Q: What does rev-vdW-DF2 give for the reaction SiH3CH3* → CH3* + SiH3* on Si-terminated NbSi2(10-12) whose surface already holds 3.9 N(CH3)2 per nm² (in-plane cell area 1.53 nm²) (remark: not checked against measurements; an adsorbed state may be short-lived)?
A: The surface reaction energy ΔE, each adsorbate in its own cell is -0.13 eV.

Task: estimate the r2SCAN on HSE06 geometries result for Al-site La paired with interstitial O in sapphire (Al2O3) (charge -1, spin 1/2, about C1 symmetry, nucleus: La with 10 O at 2.16 to 2.97 Å, part of the defect, 2.44 Å from the atom with the most spin) (remark: this charge is never the stable one; the isotropic part lacks core polarization).
Answer: isotropic HFCC for lanthanum-139 -1.16 MHz and b(¹³⁹La) (A∥ = a_iso + 2b) 4.18 MHz